Simulation summary

compound & case & functional & remark & result \\
\hline
regular Al-O bond near the a-Al2O3/a-InGaZnO4 interface & 0.1 Å into the amorphous InGaZnO4 from interface 1, total charge 0, reaction: Al-O + H2 → Al-H + H-O & RPBE & one path at one site in one model; the bonds that change differ from those named; a doubtful saddle; no saddle lies above both ends; not checked against measurements & ETS − E(site⁰) − E(H2, gas) 2.45 eV \\
O vacancy near the monoclinic-HfO2(001)/amorphous-SiO2 interface & 5.9 Å into the monoclinic HfO2 from interface 1, total charge 0, reaction: among the atoms of the O vacancy + H2, a step that breaks Hf-H, Hf-H and Hf-H and forms Hf-H and Hf-H & r2SCAN & one path at one site in one model; a more direct path may be much lower; not checked against measurements & ETS − E(site⁰) − E(H2, gas) -0.74 eV \\
vacant O site near the interface of amorphous Al2O3 on bixbyite-phase In2O3(001) & 7.2 Å into the bixbyite In2O3 from interface 2, total charge 0, reaction: the O vacancy + H2 → 2 H on its cations & HISS & one path at one site in one model; an end point may not be fully relaxed; not checked against measurements & ETS − E(site⁰) − E(H2, gas) 1.73 eV; final-state energy relative to the isolated neutral site and gas-phase H2 0.10 eV \\
regular Si-Si bond site in the near-interface region of SiO2 on (001)-oriented Si0.75Ge0.25 pseudomorphically strained to Si & 1.6 Å into the Si0.75Ge0.25 from interface 1, total charge 0, reaction: Si-Si + H2 → Si-H + H-Si & HSE06 & one path at one site in one model; not checked against measurements & ETS − E(site⁰) − E(H2, gas) 2.49 eV; final-state energy relative to the isolated neutral site and gas-phase H2 0.82 eV \\
non-defect Si–Si bond near the interface of Si(001) covered by Si4O5N2 & 0.1 Å into the amorphous Si4O5N2 from interface 2, total charge 0, reaction: Si-Si + H2 → Si-H + H-Si & r2SCAN+rVV10 & one path at one site in one model; more than one step, with one saddle converged; not checked against measurements & ETS − E(site⁰) − E(H2, gas) 2.20 eV \\
oxygen vacancy (V_O) close to the interface between amorphous HfO2 and amorphous InGaZn4O7 & 0.2 Å into the amorphous HfO2 from interface 1, total charge 0, reaction: the O vacancy + H2 → 2 H on its cations & r2SCAN+rVV10 & one path at one site in one model; more than one step, with one saddle converged; not checked against measurements & ETS − E(site⁰) − E(H2, gas) 0.77 eV \\
non-defective Si–O linkage near the a-SiO2/a-InGaZnO4 heterointerface (model 2) & 0.8 Å into the amorphous SiO2 from interface 2, total charge 0, reaction: Si-O + H2 → Si-H + H-O & RPBE & one path at one site in one model; more than one step, with one saddle converged; no saddle lies above both ends; not checked against measurements & ETS − E(site⁰) − E(H2, gas) 1.57 eV \\
oxygen vacancy (V_O) close to the interface between amorphous Al2O3 and amorphous InGaZn4O7 & 1.4 Å into the amorphous InGaZn4O7 from interface 2, total charge 0, reaction: the O vacancy + H2 → 2 H on its cations & HSE06 & one path at one site in one model; not checked against measurements & ETS − E(site⁰) − E(H2, gas) 1.51 eV; final-state energy relative to the isolated neutral site and gas-phase H2 0.22 eV \\
regular Si-O bond near the interface of HfO2/SiO2 on Si0.75Ge0.25(001) strained to Si & 0.5 Å into the amorphous SiO2 from interface 1, the upper (001) face of Si0.75Ge0.25 against SiO2, total charge 0, reaction: Si-O + H2 → Si-H + H-O & HSE06 & one path at one site in one model; may include a change elsewhere in the stack; not checked against measurements & ETS − E(site⁰) − E(H2, gas) 2.04 eV; final-state energy relative to the isolated neutral site and gas-phase H2 1.00 eV \\
regular Si-O bond near the interface of nitrided SiO2 on Si(001) & 0.9 Å into the amorphous SiO2 from interface 1, total charge 0, reaction: among the atoms of Si-O + H2, a step that breaks H-H and forms Si-H and O-H & HISS & one path at one site in one model; a more direct path may be much lower; not checked against measurements & ETS − E(site⁰) − E(H2, gas) 2.99 eV \\
an O vacancy near the interface of amorphous HfO2 on amorphous In2O3 & 2.0 Å into the amorphous HfO2 from interface 1, total charge 0, reaction: the O vacancy + H2 → 2 H on its cations & HSE06 & one path at one site in one model; the H2 is bound to the site; more than one step, with one saddle converged; not checked against measurements & ETS − E(site⁰) − E(H2, gas) 1.31 eV \\
interface-adjacent O vacancy for o-Hf0.5Zr0.5O2(100) on a-SiO2 & 0.3 Å into the orthorhombic Hf0.5Zr0.5O2 from interface 1, total charge 0, reaction: the O vacancy + H2 → 2 H on its cations & r2SCAN+rVV10 & one path at one site in one model; the bonds that change differ from those named; not checked against measurements & ETS − E(site⁰) − E(H2, gas) 1.26 eV; final-state energy relative to the isolated neutral site and gas-phase H2 -0.44 eV \\